Simulation summary

crystal	space group	method	remark	Pugh's ratio B/G	longitudinal speed of sound [km s⁻¹]	transverse speed of sound [km s⁻¹]	average sound velocity [km s⁻¹]	Debye temperature [K]	minimum lattice contribution to the thermal conductivity [W m⁻¹ K⁻¹]
BaFe₂(PO₄)₂	P1	r²SCAN+U	-	1.81	5.39	3.04	3.38	434	1.2
Cu₂GaAlS₄	I-4	r2SCAN meta-GGA	-	2.25	5.92	3.13	3.50	394	0.97
HoOsB₂	Pnma	r2SCAN meta-GGA	metallic, and in good metals electrons carry most of the heat	1.59	5.65	3.30	3.66	473	1.3
Ti₂Ni₂In	P4₂/mnm	r2SCAN meta-GGA	metallic, and in good metals electrons carry most of the heat	2.36	5.64	2.93	3.28	399	1.1
sulvanite Cu3NbTe4	P-43m	r²SCAN+rVV10	-	1.51	3.34	1.98	2.19	221	0.47
CaLaCoNbO₆	Pc	r²SCAN+U	-	2.35	6.60	3.44	3.85	495	1.4
Y₃Mg₃Pt₂Ga	P-62m	r2SCAN meta-GGA	metallic, and in good metals electrons carry most of the heat	4.56	3.80	1.56	1.77	189	0.50
Hf₂NbSn	P4/mmm	r2SCAN meta-GGA	metallic, and in good metals electrons carry most of the heat	2.28	4.18	2.20	2.46	266	0.63
Cs₂Rb₂IrO₄	C2/m	r2SCAN meta-GGA	-	1.90	2.90	1.61	1.80	188	0.42
VCrIr₂	P4/mmm	r2SCAN meta-GGA	metallic, and in good metals electrons carry most of the heat	1.84	5.56	3.12	3.48	433	1.2
zircon-type LaVO₄	-	r2SCAN meta-GGA	-	3.33	5.91	2.74	3.09	371	1.0
CaLa₂P₂	P4/mbm	r²SCAN+rVV10	metallic, and in good metals electrons carry most of the heat	1.58	5.02	2.94	3.26	328	0.69
Sr₂InGeSe₅	Cmc2₁	r²SCAN+rVV10	metallic, and in good metals electrons carry most of the heat	2.00	3.73	2.05	2.28	228	0.49
Ba₃Fe₂O₅Br₂	I2₁3	r²SCAN+U	-	2.89	4.48	2.18	2.45	262	0.64
Ba2Zn2P3	C2/m	r²SCAN+rVV10	-	1.48	4.57	2.72	3.01	310	0.67
B2 Mg₀.₅Hg₀.₅	-	r2SCAN meta-GGA	metallic, and in good metals electrons carry most of the heat	4.44	2.84	1.18	1.34	145	0.39
Ca5In2Sn	I4/mcm	r2SCAN meta-GGA	metallic, and in good metals electrons carry most of the heat	1.69	3.92	2.25	2.50	234	0.46
La₂AlN₃	C2/c	r2SCAN meta-GGA	-	2.03	5.96	3.25	3.62	434	1.1
CaY₂Au₄In	R-3m	r2SCAN meta-GGA	metallic, and in good metals electrons carry most of the heat	3.20	3.38	1.59	1.79	190	0.46
Zn₂P₂Se₆	C2/m	r²SCAN+rVV10	-	1.78	3.41	1.93	2.15	225	0.50
Y4Ru3Rh	Pmmm	r2SCAN meta-GGA	metallic, and in good metals electrons carry most of the heat	2.37	4.79	2.49	2.79	308	0.75
TiTeSe₄	Imma	r²SCAN+rVV10	-	1.61	3.61	2.10	2.33	235	0.50
Sr₃Zn₄Ga₂	C2/m	r2SCAN meta-GGA	metallic, and in good metals electrons carry most of the heat	1.82	3.74	2.11	2.34	239	0.52
Ba₂La₄Sb₃N₂	I4/mmm	r²SCAN+rVV10	metallic, and in good metals electrons carry most of the heat	1.95	3.93	2.17	2.42	229	0.47